Computed values

r²SCAN+rVV10 gives the band of the antisymmetric C-H stretch of CH3 bonded to Si (4 modes per cell) at the reacting site after the step O-H* + SiMe3(OMe) → O-SiMe2(OMe)* + CH4 on a-SiO2 terminated by OH at an areal density of 4.1 nm⁻² (computational cell 1.5 nm² in area) (remark: such values missed their lab check in r2SCAN+rVV10; one small patch, and a learned potential made the glass; the product may have lower forms) an intensity-weighted band center in the harmonic approximation of 3110 cm⁻¹, an anharmonic vibrational frequency in the Morse approximation of 2984 cm⁻¹ and a harmonic wavenumber ν̃ of the deuterated analogue (D instead of H) of 2300 cm⁻¹.
r²SCAN ΔSCF on r²SCAN+rVV10 geometries gives a C atom (in C4H11O3Si; bonded to 2 H, O and C; one of 2 alike) of the adsorbed product of the step O-Si(OEt)3* + H2O → O-Si(OH)(OEt)2* + EtOH (earlier: Si(OEt)4 binds at O-H and loses OEt as EtOH) on InGaZnO4 (amorphous, 6.9 surface OH per nm²) (θ = 0.86 nm⁻²) (remark: its lab check passed, but had no case like this; one small patch, and a learned potential made the glass; the surface is metastable, as it has a lower form; the product may have lower forms) an EB(C 1s) (adsorbate-free surface E_vac = 0, calibrated to one experimental line) of 290.90 eV.
r²SCAN ΔSCF on r²SCAN+rVV10 geometries predicts that a Si atom (in C4H12NSi; bonded to 2 H and N, and to N of the surface) of the adsorbed product of the step SiH2(NEt2)2 → SiH2(NEt2)* + NEt2* on clean TiN(100) slab (θ = 0.86 nm⁻²) (remark: not checked against measurements; the program warned about the relaxation's electronic state; the product may have lower forms) has an initial-state part of the Si 2p3/2 shift (relative to Si bonded to 2 H and 2 N in gaseous SiH2(NEt2)2, after adding the adsorbate-free surface's work function) of 1.01 eV.
r²SCAN+rVV10 predicts that the etch step HCl(g) → Cl (on 1 Pt) + H (on 1 O) (HCl splitting its H-Cl bond, starting over Pt and O) on Pt(111)-(2×2)-O, with O at 0.25 ML in fcc hollows (periodic surface cell, 1.07 nm² in area) (remark: not checked against measurements; its electronic state is in doubt) has an activation energy from the adsorbed state of 0.08 eV, a TS energy relative to separated reactants of -0.38 eV, a reverse activation barrier, Ea,rev of 0.64 eV and a max_(i<j) (Ej − Ei) along the reaction path of 0.08 eV.
harmonic transition-state theory on rev-vdW-DF2 gives the reaction WF6* → WF5* + F* on Si-terminated tetragonal WSi2(112) precovered with 18.5 W per nm² (1.24 nm² cell) (remark: this method missed its lab check on clean surfaces' barriers; the layer is metastable; only an estimate, as no saddle converged; may be too fast, as any rise to the separated fragments isn't counted) a base-10 logarithm of the reactive sticking coefficient at 300 °C of 0.0.
hybrid DFT (HSE06) gives a Si vacancy near the Si3N4/Si(001) interface (3.8 Å into Si from interface 1, 4-fold Si-coordinated site) (remark: one site in one model; the defect moves or rebonds away from this site; its rebonding leaves an atom further out short of a bond; this method missed its lab check) an isotropic Si-29 hyperfine coupling constant of the atom with the largest spin density, charge state -1 of -230.4 MHz.
hybrid DFT (HSE06) predicts that a pair made of tungsten incorporated on the molybdenum sublattice and nitrogen incorporated on the sulfur sublattice in 2H-MoS2 (P63/mmc) (2H polytype, at the measured lattice, charge 0, Cs symmetry, local vibrational mode: the 2nd highest of 3) has a harmonic vibrational frequency of 581 cm⁻¹.
r²SCAN on r²SCAN+rVV10 geometries gives a C atom (in C5H5Mg; bonded to H, 2 C and Mg; one of 5 alike) of reacted MgCp2 (split into C5H5Mg (on Pd) and C5H5 (on Pd)) on clean (111) surface of palladium (θ = 0.95 nm⁻²) (remark: other products may be lower) an initial-state Bader charge of C (no core hole) of -0.25 e.
hybrid DFT (HSE06) predicts that an interstitial H2O (molecular or as 2 OH) in a-In-Ga-Zn-O with In:Ga:Zn = 1:2:1 (at a site beside a void where it rests at charge 0 as two hydroxyls, with O bonded to Ga at 1.96 Å, Ga at 1.98 Å, and O bonded to In at 2.22 Å, In at 2.27 Å, In at 2.28 Å) (remark: a learned potential made the glass; not checked against measurements, and a related check on crystals missed; one site in one model; includes a lasting rearrangement of the glass) has a dissociation energy ΔE_diss (intact molecule → two hydroxyls) of -0.76 eV.
HSE06-D3(BJ)//r²SCAN+rVV10 gives the ligand transfer F* + HI → I* + HF, which hands I to the added Zr atom (originally bonded to 6 F) on β-ZrF4(100) with one added ZrF4 unit (1.54 nm² cell) (remark: not checked against measurements) an E_ads before reaction (negative = bound) of -0.39 eV, an energy change of reaction, separated reactants to products after desorption of 0.27 eV, an energy change from the separated reactants to the products as adsorbed, desorption not included of -0.22 eV and an E_des of the gaseous product of 0.50 eV.
hybrid DFT (HSE06) gives a pair made of nitrogen incorporated on the oxygen sublattice and nitrogen incorporated on the oxygen sublattice in monoclinic ZrO2 (charge +2, spin 1, on the O site with 3 Zr at a mean 2.09 Å and the O site with 3 Zr at a mean 2.09 Å, about C1 symmetry, nucleus: Zr with 6 O at 2.08 to 2.26 Å and 1 N at 2.29 Å, 3.04 Å from the atom with the most spin) (remark: the ground state is unsure; the isotropic part is numerically unsure by about 3 MHz; the isotropic part lacks core polarization) an a_iso(⁹¹Zr) of -22.5 MHz.
TASK on r²SCAN+rVV10 geometries gives an MFM capacitor at V = 0 (film: Pca21 ZrO2 (001), both electrodes: TiN (111) with N termination) (monodomain film of 8 cation layers, rocksalt TiN electrodes strained to the film lattice, sharp interfaces, P relative to cubic fluorite) (remark: the same calculation in HSE06 missed its lab check; an electrode reconstructed) an n-type SBH (polarization away from the interface) of 2.76 eV, a Schottky barrier for electrons ΦBn (P toward the contact) of 4.46 eV, a φBp at the interface where P points from the electrode into the film of 2.39 eV and a depth of the valence-band maximum below the electrode Fermi level (P toward the interface) of 0.70 eV.
HSE06 on r²SCAN geometries predicts that an O atom (bonded to 2 In and 1 Ga; to 3 In and 1 Ga without the defect; 2.63 Å from the defect) at interstitial H (charge -1; as a hydroxyl; nearest metals In at 2.6 Å, In at 2.7 Å, In at 2.8 Å, Zn at 3.2 Å and In at 3.2 Å) in a-In–Ga–Zn–O with cation ratio In:Ga:Zn = 4:1:1 (remark: such values missed their lab check; a learned potential made the glass; it may ionize in a larger cell; metals trap two of the electrons, and in HSE06 such forms are almost never as stable as charge +1) has a ¹⁷O quadrupole coupling constant (C_Q) of 4.39 MHz.
DFT-PBEsol gives the band of the umbrella of GeH3 bonded to Si (2 modes per cell) at the reacting site after the step Ge2H6(g) → GeH3* + GeH3* (at an adatom and the nearest rest atom (bare Si and bare Si)) on clean Si(111) surface in its 2×2 reconstruction with adatoms (computational cell 1.5 nm² in area) (remark: not checked against measurements; the product may have lower forms; rough, from few k-points) an in-plane IR intensity per cell (x + y) of 6.3 km/mol.
RPBE//r²SCAN+rVV10 gives the reaction N(g) → N(surface) on rearranged form of bare C54-TiSi2(001), after adsorbing 0.6 N per nm² (periodic surface cell, 1.57 nm² in area) (remark: not checked against measurements; a rebuilt layer, which a real surface needn't reach) an integral reaction energy at this coverage, averaged from zero coverage of -6.03 eV.
PBEsol on r²SCAN geometries predicts that Zr on Ta's site in amorphous Ir45Ta55 (mean over sites) (remark: not checked against measurements; a learned potential made the glass; only 2 sites gave a value) has a substitution energy relative to bulk Zr and bulk Ta of 0.33 eV.
DD-r²SCAN gives a pair made of tungsten incorporated on the hafnium sublattice and silicon incorporated on the hafnium sublattice in monoclinic HfO2 (total spin moment of 2 μB in the 0 charge state and 1 μB in the -1 charge state, with a metastable structure in the -1 charge state) (remark: the host also self-traps holes; such values missed their lab check) a vertical transition energy for radiative hole capture, initial charge state -1 of 4.52 eV and a vertical photoionization energy for hole emission from charge state 0 of 6.49 eV.
r²SCAN+rVV10//rev-vdW-DF2 gives dissociation of adsorbed O2 into 2 adsorbed O on Rh(211) precovered with 1.7 hexafluoroacetylacetonate per nm² (1.78 nm² cell, hfac: hexafluoroacetylacetonate) (remark: not checked against measurements; the layer has a lower arrangement that the search missed; the search may have missed a lower arrangement of the layer; the slab's lower magnetic state isn't used) a reaction energy for separately adsorbed reactants and products of -2.71 eV.
r²SCAN+rVV10 predicts that yttrium and molybdenum co-doped o-HfO2 (Pbcn), dopant contents 12.5% Y and 6.25% Mo of cation sites (unstressed, disorder represented by a single Hf26Y4Mo2O64 quasirandom cell) has an effective CN of Y of 5.7, a mean bond length at Y sites of 2.221 Å, an effective CN of Hf of 5.7, a mean bond length at Hf sites of 2.079 Å, an effective CN of Mo of 5.0 and a mean bond length at Mo sites of 1.874 Å.
harmonic transition-state theory on optB88-vdW//rev-vdW-DF2 gives the surface reaction CH2CH(O)CCH* + O* ⟶ CHCCH(CH)O* + OH* on the Ir(100) slab (remark: the same calculation in rev-vdW-DF2 missed its lab check on barriers) a log10 of the forward reaction rate per site in s⁻¹ at unit coverages and 200 °C of 2.8, a log10 of the forward reaction rate per site in s⁻¹ at unit coverages and 300 °C of 4.6, a log10 of the forward reaction rate per site in s⁻¹ at unit coverages and 400 °C of 5.9 and a 300 °C reverse rate constant per site at unit coverages, log10(k/s⁻¹) of 3.0.
RPBE on rescaled r²SCAN geometries gives an additional Br atom in a-TiSi (in one cell, at the most stable site, with nearby atoms Ti 2.53, Ti 2.56, Ti 2.56, Ti 2.62, Ti 2.70, Ti 2.71, Ti 3.23 Å away, without zero-point energy) (remark: not checked against measurements; a site's energy may be too low, if the glass itself settled; a most stable site has a host atom moved to another place, and a lower one may have been missed; a learned potential made the glass) a dissolution energy per atom from gaseous Br2 at the most stable site of 0.57 eV.
DFT (r2SCAN) gives a gold interstitial in V2AlC (P63/mmc) (remark: not checked against measurements) a solution energy of Au relative to bulk Au of 3.06 eV.
optB86b-vdW on r²SCAN geometries gives dissolved Be in VN (P-6m2) (rich limits set by the pure elements or spontaneous vacancies, ignoring other compounds) (remark: not checked against measurements; a structure wasn't relaxed in its final electronic state) an activation energy for interstitial diffusion at equilibrium under V-rich conditions, referenced to the most stable site of 4.92 eV and an activation energy for interstitial diffusion at equilibrium under N-rich conditions, referenced to the most stable site of 6.05 eV.
DFT-PBEsol predicts that polar orthorhombic (Pca21) ZrO2 with Mg on 3.12% of the cation sites and Mo on 3.12% of the cation sites (stress-free, one quasi-random Zr30MgMoO64 cell, uniform polarization reversal with oxygen crossing the cation planes, through Pbcm) (remark: the same calculation in r2SCAN+rVV10 missed its lab check; real films switch at far lower fields) has an intrinsic coercive field for forward switching, from the steepest slope of the energy path of 14.3 MV/cm and a theoretical intrinsic coercivity from the steepest slope of the polarization-reversal path, backward of 14.3 MV/cm.
RPBE-D3//r²SCAN+rVV10 predicts that GeH4 on clean GaN(10-10) (coverage 1.01 per nm², reacted: split into GeH3 (on N) and H (on Ga), 1 Ge-H bond opened) (remark: not checked against measurements; other products may be lower) has an adsorption energy of the reacted state relative to the gas-phase molecule (negative if exothermic) of -1.73 eV.
HSE06 on r²SCAN geometries predicts that an H atom (neighbours Ga at 1.62 Å (which has 4 O), Ga at 1.80 Å (3 O); nearest O at 2.52 and 2.63 Å) at an O vacancy holding one H (charge 0; as H on metal; the missing O was bonded to 3 Ga and 1 Zn; nearest metals Ga at 1.6 Å, Ga at 1.9 Å, Ga at 2.0 Å, Zn at 2.6 Å and Ga at 3.5 Å) in amorphous Ga-Zn-O with Ga:Zn = 5:1 (remark: a learned potential made the glass; this form is never the stable one in HSE06) has a s-projected atomic spin population (PAW sphere) of 0.029 electrons.
CCSD(T)//ωB97X-D3(BJ) predicts that the gas-phase reaction SiHF(CH3)2 + HF → SiHF2CH3 + CH4 (remark: the same calculation in ωB97M-V missed its lab check on activation energies) has a Δ‡H at 298 K (singlet PES, referenced to separated reactants) of 134.8 kJ/mol.
r²SCAN on HSE06 geometries predicts that a pair made of silicon incorporated on the germanium sublattice and fluorine incorporated on the oxygen sublattice in quartz-type GeO2 (charge state 0, total spin 1/2, approximate point group C1) (remark: this charge is never the stable one) has a net spin magnetization summed over all F sites of 0.09 electrons, a net spin magnetization summed over all Ge sites of 0.50 electrons, a net spin magnetization summed over all O sites of 0.40 electrons and a net spin magnetization summed over all Si sites of 0.00 electrons.
hybrid DFT (HSE06) gives an O vacancy with added 2 H near the interface of SiO2 on Si0.75Ge0.25(110) strained to Si (0.3 Å into the amorphous SiO2 from interface 1) (remark: one site in one model; not checked against measurements) a binding energy (positive if bound) relative to 2 separate atoms of interstitial H 5.2 Å into the amorphous SiO2 (Fermi level at the VBM of Si0.75Ge0.25) of 2.20 eV, a binding energy (positive if bound) relative to 2 separate atoms of interstitial H 5.2 Å into the amorphous SiO2 (Fermi level at mid-gap of Si0.75Ge0.25) of 3.10 eV and a binding energy (positive if bound) relative to 2 separate atoms of interstitial H 5.2 Å into the amorphous SiO2 (Fermi level at the CBM of Si0.75Ge0.25) of 3.99 eV.
r²SCAN with half a core hole predicts that an O atom (neighbours Ga at 1.83 Å (which has 4 O), Ga at 1.87 Å (5 O), Zn at 1.95 Å (4 O)) in amorphous Ga-Zn-O with Ga:Zn = 2:1 (defect-free quenched configuration #1, spectral broadening 1 eV, measured ZnO peak used as the energy calibration standard) (remark: not checked against measurements; a learned potential made the glass) has an O K-edge absorption cross section at the 1st of 2 peaks of 1.45 Mb and a maximum cross-section σ_max of O K-edge absorption peak 2 of 2 of 0.79 Mb.
rev-vdW-DF2 gives a vacancy of B beside O on N's site in free-standing monolayer h-BN (remark: the conduction band edge is a weakly bound state; such values missed their lab check) a trap depth Ec − Et (−/0) of 2.51 eV.
hybrid DFT (HSE06) gives S on As's site next to a vacancy of As in zinc-blende GaAs (F-43m) (net spin 1 μB at charge +1 and 0 μB at charge 0) (remark: one charge is never the lowest (negative U); from an extrapolated curve; such values missed their lab check) a lattice relaxation energy in charge state +1, starting from the relaxed structure of charge state 0 of 0.46 eV.